First-principles data

DFT-LDA run on 12.5% Ce-substituted polar orthorhombic HfO2 (Pca21) with layer-by-layer dopant filling of adjacent cation planes normal to a, stress-free, Hf28Ce4O64 cell, uniform polarization reversal with oxygen crossing the cation planes, through Pbcm (remark: not checked against measurements) finished: polarisation switching barrier = 158.4 meV per formula unit, reaction energy of polarization switching, E_final − E_initial, without dopant rearrangement = 0.0 meV per formula unit, ½ΔP on switching, c-axis component = 68.9 μC/cm2
HSE06 on r2SCAN+rVV10 geometries run on HfO2 (polar orthorhombic, No. 29) doped with Sc on 3.12% of cation sites and F on 1.56% of anion sites, stress-free, one quasi-random Hf31ScO63F cell, uniform polarization reversal with oxygen crossing the cation planes, through Pbcm (remark: not checked against measurements) finished: polarisation switching barrier = 193.7 meV per formula unit
DFT (PBEsol) run on (Be, Hf)-codoped w-AlN with Be on 16.7% and Hf on 16.7% of cation sites, stress-free, one quasi-random Al32Be8Hf8N48 cell, uniform polarization reversal through the layered hexagonal structure (remark: not checked against measurements) finished: polarisation switching barrier = 132.3 meV per formula unit, reaction energy of polarization switching, E_final − E_initial, without dopant rearrangement = -3.3 meV per formula unit, ½ΔP on switching, c-axis component = 117.8 μC/cm2
HSE06 on r2SCAN+rVV10 geometries run on polar orthorhombic (Pca21) ZrO2 with Te on 12.5% of the cation sites, stress-free, one quasi-random Zr28Te4O64 cell, uniform polarization reversal with the polar and spacer layers swapping roles (remark: not checked against measurements) finished: polarisation switching barrier = 71.5 meV per formula unit